At the a mean-field microkinetic model on rev-vdW-DF2 (worse than guessing on published processes) level, Ru thermal ALD on Ru(0001) with Ru(CH2CHCHCH2)(CO)3 as the precursor and N2O as the co-reactant (doses: 10 Pa for 2 s then 100 Pa for 10 s, with 5 s purges) (remark: this model missed its lab check; the precursor already loosens a ligand as it lands; the model has no sink for the precursor's carbon, so any that stays limits growth; no growth of Ru, with solid C favoured; that may be false, as this functional puts deposition too far uphill) shows a net growth per cycle of ruthenium at a deposition temperature of 100 °C of 0.00 atoms/nm² and a net growth per cycle of ruthenium at a deposition temperature of 200 °C of 0.00 atoms/nm².